First-principles data

scheelite-type YVO4 [I41/a], vanadium-site gold, substitution level 1/4 / r2SCAN (remark: doubtful) / substitution energy E_sub 12.64 eV
ordered CsAuI2.5Br0.5 [Fmm2] / SCAN (remark: doubtful: it includes the strain energy of another functional's geometry) / ΔH_mix relative to CsAuBr3 (I4/mmm) and CsAuI3 (I4/mmm) 0.751 meV/atom
BaPdZnAl(11-20) surface [R3m], 4.4 Å thin film / PBEsol / electronic density of states near the Fermi level (within about 0.2 eV) 0.792 states/eV per atom
ordered Ge0.5Si5.5C [Cm], neutral silicon-on-carbon antisite defect (site 2 of 2), 28-site supercell / MS-PBEl / electronic density of states near the Fermi level (within about 0.4 eV) 0.034 states/eV per atom